NH<sub>2</sub> on amorphous SiO<sub>2</sub> bearing 2.1 nm⁻² –OSi(CH3)3 and 2.1 nm⁻² OH, molecular adsorption, coverage 0.69 nm⁻²
functional: r2SCAN+rVV10
remark: distant slab atoms move, so it may depend on the cell's size; one small patch, and a learned potential made the glass; the surface is metastable, as it has a lower form; at best metastable, as a reacted form is lower in r2SCAN+rVV10
deformation energy of the surface: 0.18 eV
deformation energy of the adsorbate: 0.00 eV
interaction energy of the deformed adsorbate and surface: -0.80 eV
nonlocal dispersion term of the adsorption energy: -0.10 eV
zero-point energy change on adsorption: 0.10 eV
highest harmonic wavenumber of the adsorbate: 3484 cm-1

single Ag atom on freestanding monolayer 1H-TaS<sub>2</sub> with an O_S substitutional defect in the upper face
functional: RPBE on rev-vdW-DF2 geometries
remark: not checked against measurements
barrier to pass through the sheet from where it lands (from above): 3.91 eV
barrier to pass through the sheet from where it lands (from below): 4.09 eV

the gas-phase dissociative electron attachment e⁻ + FeCl2(CO)4 → FeCl(CO)4 + Cl⁻
functional: PBE0-D3(BJ)//ωB97X-D3(BJ)
remark: not checked against measurements
thermochemical threshold energy at 0 K: -1.12 eV

L12 MgAg<sub>3</sub>, J ∥ [001] on (110), single crystal, Fuchs-Sondheimer-type diffuse surfaces with p = 0
functional: r2SCAN + a Boltzmann size-effect model
remark: not checked against measurements; its bulk resistivity comes from a calculation that missed its lab check
square-wire resistivity at 295 K (5 nm wide): 20.0 μΩ cm
square-wire resistivity at 295 K (10 nm wide): 11.5 μΩ cm
square-wire resistivity at 295 K (20 nm wide): 7.17 μΩ cm

InGaZnO<sub>4</sub> (indium gallium zinc oxide) [P2/m], V<sub>O</sub>–Hf<sub>In</sub> pair, ordered cations, In site: 6 O, ⟨d⟩ = 2.19 Å, O site: 1 Ga + 3 In, ⟨d⟩ = 2.15 Å, M = 1 μB (q = +2) and 0 μB (q = +1), metastable state for q = +1
functional: DFT-HSE06
remark: one charge is never the lowest (negative U); the pair isn't bound at some charges; from an extrapolated curve; such barriers missed their lab check, and real ones can be far lower
classical capture barrier from the configuration-coordinate curves (electron capture at charge +2): 0.05 eV
Marcus capture barrier (electron capture at charge +2): 0.06 eV
Marcus capture barrier (hole capture at charge +1): 0.69 eV

lone sodium atom on a free-standing one-layer 1T-PtS<sub>2</sub> membrane with two S vacancies, one in each face and as near each other as possible
functional: rev-vdW-DF2 on r2SCAN+rVV10 geometries
remark: the same calculation in r2SCAN+rVV10 missed its lab check; the empty opening is metastable
binding energy (at its deepest site, against the free atom, positive if bound): 2.56 eV
energy relative to the free atom (at the transition state for passing through): -0.06 eV
energy relative to an adatom on the pristine sheet (at its deepest site): -0.87 eV
energy relative to an adatom on the pristine sheet (at the transition state for passing through): 1.63 eV

Co [Fm-3m], free-standing 0.52 nm thick (100) film, 3 atomic layers
functional: r2SCAN on rescaled PBEsol geometries
remark: this method missed its lab check on elements' work functions
work function: 4.37 eV

gaseous Ti(MeCp)Cl3, name: trichloro(methylcyclopentadienyl)titanium
functional: binary-encounter-Bethe (BEB) theory on Hartree-Fock orbitals with an ωB97M-V threshold
remark: not checked against measurements; Hartree-Fock's electronic state may differ from DFT's
peak total electron-impact ionization cross section: 24.3 Å²
electron energy at the peak of the ionization cross section: 75 eV

GaAs(110) clean surface, reaction P (adatom) + As (top layer) → P (top layer) + As (adatom) (incorporation of an adatom), periodic surface cell, 1.35 nm²
functional: r2SCAN+rVV10
mean length of the P atom's bonds to the host (as an adatom): 2.29 Å
mean length of the P atom's bonds to the host (in the top layer): 2.34 Å

the reaction SiH3Br* → SiH3* + Br* on Si-terminated Mo5Si3(110)
functional: r2SCAN+rVV10//rev-vdW-DF2
remark: not checked against measurements
reaction energy (each species adsorbed separately): -1.00 eV

clean Si(100)-p(2×2) surface with asymmetric dimers, surface Si atom (bonded to 3 Si, and to Co of the adsorbate; 0.3 Å below the adsorbate-free surface's top heavy atom) beside intact adsorbed Co(CO)3(NO), surface concentration Γ = 0.85 nm⁻²
functional: r2SCAN on r2SCAN+rVV10 geometries
Bader charge of Si (ground state): 0.11 e
Bader charge of Si (with the core hole, counting its charge): -1.18 e

amorphous In-Ga-Zn-O (In:Ga:Zn = 5:1:6), O atom (bonded to 3 In and 1 Zn; 3.71 Å from the defect) at an O vacancy (charge +2; the missing O was bonded to 3 In; nearest metals In at 2.3 Å, In at 2.5 Å, In at 3.0 Å, In at 3.2 Å and In at 3.3 Å)
functional: HSE06 on r2SCAN geometries
remark: such values missed their lab check; a learned potential made the glass; includes a lasting rearrangement of the glass
quadrupole coupling C_Q of ¹⁷O: -1.50 MHz

Ti<sub>4</sub>P<sub>3</sub> [I-43d]
functional: optB88-vdW//rev-vdW-DF2
remark: not checked against measurements
harmonic enthalpy of formation at 298 K (from solid Ti and black phosphorus): -1.177 eV/atom

gas-phase fragmentation [Zr(NH<sub>2</sub>)]⁻ → [NH<sub>2</sub>]⁻ + Zr
functional: ωB97M-V//ωB97X-D3(BJ)
remark: not checked against measurements; an atom's spin-orbit lowering may be too small
dissociation energy at 0 K: 3.72 eV

gaseous BeF, name: beryllium monofluoride
functional: ωB97X-D3(BJ)
zero-point energy: 0.076 eV
harmonic wavenumber: 1222 cm-1

gas-phase reaction Hf(CH2tBu)(NMe2)3 → Hf(NMe2)3 + CH2tBu
functional: PBE0-D3(BJ)
Hf-C distance to the leaving ligand in the reactant: 2.251 Å
total Wiberg-Mayer bond order to the leaving ligand: 0.77
relaxed force constant of the bond that breaks: 166 N/m
Bader charge on the leaving ligand in the reactant: -0.60 e
electronic dissociation energy to unrelaxed fragments: 365 kJ/mol

tetragonal (P42/nmc) ZrO<sub>2</sub> co-doped with 6.25 at.% Al and 6.25 at.% V (cation basis), fully relaxed Zr<sub>28</sub>Al<sub>2</sub>V<sub>2</sub>O<sub>64</sub> supercell, one special quasi-random structure
functional: DFT-HSE06
remark: not checked against measurements; the tetragonal cell is distorted, and is tetragonal only on average
mean optical permittivity: 4.65

one Ne atom on free-standing pristine monolayer 1T-HfS2
functional: rev-vdW-DF2 on r2SCAN+rVV10 geometries
remark: r2SCAN+rVV10 missed its lab check on the few such cases measured; bonds of the sheet break open; may not be converged; partly strain, at r2SCAN+rVV10's lattice constant
energy relative to the free gas (at the transition state for passing through): 4.06 eV
barrier to pass through the sheet from its physisorption well: 4.10 eV

monoclinic HfO2 [P21/c], F on O's site next to a vacancy of O, on the O site with 4 Hf neighbours at a mean 2.20 Å and the O site with 3 Hf neighbours at a mean 2.08 Å, net spin 0 μB at charge -1 and 1 μB at charge -2
functional: HISS + one-dimensional multiphonon theory with HSE06 coupling
remark: a lower electronic state was found; such values missed their lab check badly, and real capture can be far faster
direct multiphonon capture cross-section at 300 K (electron capture at charge -1): 1.4e-17 cm²

gas-phase dissociative electron attachment e⁻ + SiMe2(OSiH3) → SiMe(OSiH3)⁻ + CH3
functional: CCSD(T)//ωB97X-D3(BJ)
remark: not checked against measurements
thermochemical threshold energy at 0 K: 1.90 eV

ionizing electron–ScCl<sub>3</sub>(AsH<sub>3</sub>) collision in the gas phase that yields the ScCl<sub>3</sub> cation, a neutral AsH<sub>3</sub> fragment and 2 free electrons
functional: ωB97M-V//ωB97X-D3(BJ)
remark: not checked against measurements
thermochemical threshold energy at 0 K: 11.70 eV

amorphous In-Ga-Zn-O (In:Ga:Zn = 1:4:1), O atom (bonded to 1 In, 1 Ga and 1 Zn; 3.08 Å from the defect) at interstitial H (charge +1; as a hydroxyl; nearest metals In at 2.5 Å, In at 2.7 Å, Ga at 3.0 Å, In at 3.2 Å and In at 3.3 Å)
functional: DFT-r2SCAN
remark: not checked against measurements; a learned potential made the glass; without the cell's charged background, about 0.2 eV higher per unit of positive charge; with the core hole its sign may differ
initial-state O 1s binding-energy shift (relative to its element's mean in the defect-free film): -0.17 eV
initial-state O 1s binding-energy shift (relative to the same atom without the defect): 0.14 eV

AB-type thermal ALD of Mo on Mo(321) (A = Mo(CH2CHCH2)Cp(CO)2, B = H<sub>2</sub>), doses: 10 Pa for 2 s then 100 Pa for 10 s, with 5 s purges
functional: a mean-field microkinetic model on r2SCAN+rVV10//rev-vdW-DF2 (worse than guessing on published processes)
remark: this model missed its lab check; every site acts as a step edge in the model; the precursor already loosens a ligand as it lands; the model has no sink for the precursor's carbon, so any that stays limits growth; saturation is unsure, as dense layers rebuild the surface; no growth of Mo, with solid C favoured; that may be false, as this functional puts deposition too far uphill; not yet steady
net Mo growth per cycle (100 °C): 0.00 atoms/nm²

wurtzite ZnO [P63mc], Cu on Zn's site next to a vacancy of O, charge +1
functional: DFT-r2SCAN
remark: such values missed their lab check
initial-state O 1s binding-energy shift from the perfect crystal (one atom 2.4 Å from the defect's centre, the lower in value of 2 sorts there): -0.08 eV
initial-state O 1s binding-energy shift from the perfect crystal (mean over 2 atoms 2.4 Å from the defect's centre, the higher in value of 2 sorts there): 0.33 eV
initial-state O 1s binding-energy shift from the perfect crystal (one atom 3.0 Å from the defect's centre): 0.57 eV
initial-state O 1s binding-energy shift from the perfect crystal (one atom 3.5 Å from the defect's centre): 0.64 eV
initial-state O 1s binding-energy shift from the perfect crystal (mean over 2 atoms 3.9 Å from the defect's centre): 0.66 eV
initial-state O 1s binding-energy shift from the perfect crystal (mean over 2 atoms 4.3 Å from the defect's centre): 0.67 eV

Zr2Au2In [P4/mbm], r2SCAN structure
functional: PBEsol + Boltzmann transport with a constant mean free path
remark: not checked against measurements
transverse orbital magnetoresistance Δρ/ρ (averaged over three axes, with field times mean free path at 100 T nm): 1.5 %
transverse orbital magnetoresistance Δρ/ρ (averaged over three axes, with field times mean free path at 1000 T nm): 41 %
longitudinal orbital magnetoresistance Δρ/ρ (averaged over three axes, with field times mean free path at 100 T nm): 0.68 %
longitudinal orbital magnetoresistance Δρ/ρ (averaged over three axes, with field times mean free path at 1000 T nm): 13 %

dangling orbital on arsenic back-bonded to one In and two Ga atoms close to where Al<sub>2</sub>O<sub>3</sub> meets the In<sub>0.5</sub>Ga<sub>0.5</sub>As(110) surface, lower In<sub>0.5</sub>Ga<sub>0.5</sub>As (110) face against Al<sub>2</sub>O<sub>3</sub>, interface 2, 1.0 Å into In<sub>0.5</sub>Ga<sub>0.5</sub>As
functional: HISS
remark: one site in one model; the same calculation in HSE06 failed its lab check on Si and SiC
transition level above valence band of In0.5Ga0.5As (0/-1): 0.01 eV

beta-trisilicon tetranitride, O<sub>i</sub>–C<sub>N</sub> pair, charge +2, spin 1/2, on the N site with 3 Si at a mean 1.73 Å, about C1 symmetry, nucleus: Si with 4 N at 1.70 to 1.92 Å, 2.75 Å from the atom with the most spin
functional: DD-PBE0 on HSE06 geometries
remark: the isotropic part lacks core polarization
isotropic ²⁹Si hyperfine coupling a: -59.3 MHz
axial ²⁹Si hyperfine coupling b (A∥ = a + 2b): -3.55 MHz

wz-AlN with B on 8.33% of all cation sites, ordered into alternate cation layers along c, no applied stress or strain, modeled with an Al<sub>44</sub>B<sub>4</sub>N<sub>48</sub> cell
functional: r2SCAN+rVV10
density: 3.305 g/cm³
effective polar phonon frequency (perpendicular to c): 651 cm-1
effective polar phonon frequency (along c): 631 cm-1

Ti at the coincidence interface of Rh(111) with Ta-terminated WC-type TaN(0001), one solute atom per 1.00 nm², matched at 16:13 surface cells, rotated by 13.9°, TaN strained by 1.5% and 1.5%
functional: DFT-PBEsol
remark: the same calculation in r2SCAN missed its lab check; an idealized interface, with no sites tried inside the TaN; the conductor would break within itself first
Rice-Wang change in the work of separation per solute atom (negative if embrittling) (solute on the Rh fracture surface): -0.41 eV

polar Pca2₁ Hf<sub>0.5</sub>Zr<sub>0.5</sub>O<sub>2</sub> containing La on 12.5% of cation sites together with compensating O-site vacancies on 3.12% of O sites, cell relaxed to zero stress, single Hf<sub>14</sub>Zr<sub>14</sub>La<sub>4</sub>O<sub>62</sub> SQS, lowest-energy polarization inversion path found with no imposed uniformity, 32 f.u.
functional: DFT-r2SCAN
remark: not checked against measurements
switching barrier: 75.6 meV per formula unit

pristine TiN(100), HfCl4 adsorbed on a full inhibitor layer of butanethiol (bound by BuSH → C4H9S* + ½ H2; 5.6 per nm²), less one molecule per cell,, simulation cell cross-section 1.78 nm²
functional: r2SCAN+rVV10
remark: the reference layer relaxed to a lower form
shortest distance from the molecule's Hf to an inhibitor's H: 2.95 Å
height of the precursor's Hf above the undisturbed layer's top heavy atom: 2.7 Å
net Bader charge of the adsorbed molecule: 0.00 e

surface reaction CHNH* → HCN* + H* on the Al-terminated γ-TiAl(110) surface
functional: harmonic transition-state theory on optB88-vdW//rev-vdW-DF2
remark: the same calculation in rev-vdW-DF2 missed its lab check on barriers
log10 of the forward rate constant in s⁻¹ (200 °C): 9.8
log10 of the forward rate constant in s⁻¹ (300 °C): 10.4
log10 of the forward rate constant in s⁻¹ (400 °C): 10.9
log10 of the backward rate constant in s⁻¹ (300 °C, per site at unit coverages): 1.7